Simulation summary

We ran RPBE on a near-interface Ga dangling bond backed by three N, Si3N4 on the polar faces of Al0.25Ga0.75N (0.6 Å into the Al0.25Ga0.75N from interface 1, the metal face, (0001), of Al0.25Ga0.75N against Si3N4, total charge 0, reaction: Ga• + H2 → Ga-H + H) (remark: one path at one site in one model; the released atom ends up bonded, not free; an end point may not be fully relaxed; more than one step, with one saddle converged; not checked against measurements) and found that its reverse barrier is 0.02 eV.
When near-interface regular Zn–O bond, a-HfO2 on a-InGaZn4O7 (0.2 Å into the amorphous HfO2 from interface 1, total charge 0, reaction: Zn-O + H2 → Zn-H + H-O) is calculated with HSE (remark: one path at one site in one model; an end point may not be fully relaxed; not checked against measurements), the reverse barrier is 1.06 eV.
We ran r²SCAN+rVV10 on the etch step PF3(g) → F (on 1 Ga) + PF2 (on 1 Ga and 1 N) (PF3 breaking its P-F bond) on unpassivated GaN(10-10) surface (simulation cell of 0.99 nm²) (remark: not checked against measurements; the path starts from an adduct; the saddle covers only a later part of the step; the saddle covers only part of the step) and found that its reverse barrier is 1.43 eV.
We ran HISS on near-interface V_O, a-Al2O3 on bixbyite In2O3(001) (0.0 Å into the bixbyite In2O3 from interface 1, total charge +1, reaction: H in the O vacancy → the vacancy + H on a nearby anion) (remark: one path at one site in one model; the products have a lower arrangement; not checked against measurements) and found that its reverse barrier is 1.33 eV and its reaction energy is 0.85 eV.
We ran RPBE on near-interface regular Zn–O bond, a-Al2O3 on a-In3GaZn2O8 (0.6 Å into the amorphous In3GaZn2O8 from interface 2, total charge 0, reaction: Zn-O + H2 → Zn-H + H-O) (remark: one path at one site in one model; may include a change elsewhere in the stack; not checked against measurements) and found that its reverse barrier is 0.98 eV.
When the etch step *In + *OH + HF(g) + NH3(g) → *In-F + H2O(g) + NH3(g) (HF turning OH into H2O, with NH3 as the proton's relay, with its F going to In) on amorphous InGaZnO4 with 6.9 OH per nm² (1.16 nm² cell) is calculated with RPBE//r²SCAN+rVV10 (remark: not checked against measurements; a barrierless path may exist; a higher saddle may lie on the way; one patch of a glass that a learned potential made; the saddle covers only a later part of the step; the saddle covers only part of the step; the surface is metastable, as it has a lower form), the reverse barrier from the adsorbed products is -0.04 eV.
When the reaction SiH2CH3* + H* → SiH2* + CH4(g) (elimination from an adsorbed fragment; the group's CH3 leaves with the other site's H) at the two atoms of one dimer (Si-SiH2CH3 and Si-H) on Si(001)-(2×1) with all other surface sites capped by H (A = 2.36 nm² per surface cell) is calculated with rev-vdW-DF2//r²SCAN+rVV10 (remark: not checked against measurements; may be too high, as the path was followed without spin; the path's product lies well above the lowest), the reverse barrier from the adsorbed products is 0.68 eV.
We ran RPBE//r²SCAN+rVV10 on the etch step *HfF2 + HF(g) → *HfF2-F + H (on 1 O) (HF splitting its H-F bond; once the site has reacted with 2 HF) on adsorbate-free m-HfO2(001) (surface area of 1.06 nm² per cell) (remark: not checked against measurements; a barrierless path may exist; a higher saddle may lie on the way; a lower path may exist; the product is barely a minimum; the saddle covers only a later part of the step; the saddle covers only part of the step; the saddle may be that of another motion; the surface is metastable, as it has a lower form) and found that its reverse barrier is 0.02 eV.